First-principles data

With r2SCAN meta-GGA, we obtain for Y6TeS12 [R-3, #148] an elastic constant (C11) of 105 GPa, an elastic constant (C12) of 61.1 GPa, an elastic constant (C13) of 50.1 GPa, an elastic constant (C33) of 90.5 GPa, an elastic constant (C44) of 26.5 GPa and an elastic constant (C14) of -3.2 GPa.

Calculations on Sr2InSnSe5 [Cmc2_1, #36] with r²SCAN+rVV10 yield an electrons per atom (filled shells, In 5s) of 1.0, a band centre from the Fermi level (filled shells, In 5s) of -6.81 eV, an electrons per atom (filled shells, In 5p) of 1.6, an electrons per atom (filled shells, Sn 5s) of 1.6, a band centre from the Fermi level (filled shells, Sn 5s) of -6.34 eV and an electrons per atom (filled shells, Sn 5p) of 1.9.

With r²SCAN+rVV10, we obtain for C8HF7N2 [P3_2, #145] a nearest neighbours (H–N) of 1.03 Å, a nearest neighbours (C–F) of 1.33 Å, a nearest neighbours (C–N) of 1.33 Å and a nearest neighbours (C–C) of 1.37 Å.

Calculations on Tl2Ni3PtS6 [P-3m1, #164] with r²SCAN shifted to the HSE06 gap yield a refractive index at 589 nm (across c) of 4.66 and a refractive index at 589 nm (along c) of 4.35.

With r²SCAN shifted to the HSE06 gap, we obtain for Sr2PaNpO8 [P2/m, #10] a refractive index at 589 nm (at 28° from c) of 2.18, a refractive index at 589 nm (at 35° from a) of 2.40 and a refractive index at 589 nm (along b) of 2.57.

With r2SCAN meta-GGA, we obtain for Ru-99 Mossbauer data on Ru3RhAl4 [I4/mmm, #139] a mean isomer shift against Ru metal of -0.41 mm/s.

With HSE06 hybrid DFT, we obtain for Sr2AgBr5 [C2/c, #15] a theoretical least direct gap of 3.60 eV and a theoretical band gap with spin-orbit coupling of 3.56 eV.

Calculations on Ca3MgS4 [P4/mmm, #123] with r2SCAN meta-GGA yield a distance to the next valence band of 0.00 eV.

Calculations on AgNi(SO4)2 [P-1, #2] with r²SCAN+U yield an elastic constant (C11) of 82.1 GPa, an elastic constant (C12) of 14.6 GPa, an elastic constant (C13) of 24.8 GPa, an elastic constant (C22) of 73.2 GPa, an elastic constant (C23) of 24.5 GPa and an elastic constant (C33) of 54.2 GPa.

With r2SCAN meta-GGA, we obtain for InB5O8(OH)2 [C2] an elastic constant (C44) of 98.2 GPa, an elastic constant (C55) of 108 GPa, an elastic constant (C66) of 105 GPa, an elastic constant (C15) of -7.6 GPa, an elastic constant (C25) of -19.0 GPa and an elastic constant (C35) of -8.3 GPa.

Calculations on La2OS2 [Ibam, #72] with r2SCAN meta-GGA yield an electrons per atom (filled shells, La 5d) of 1.5, a band centre from the valence band top (filled shells, La 5d) of -2.65 eV, an electrons per atom (filled shells, La 4f) of 0.2, a band centre from the valence band top (filled shells, La 4f) of -1.56 eV, an electrons per atom (filled shells, O 2p) of 4.7 and a band centre from the valence band top (filled shells, O 2p) of -2.64 eV.

With r²SCAN+U, we obtain for Cr2Ti6O15 [P-1, #2] a mean electron effective mass of 2.20 m_e.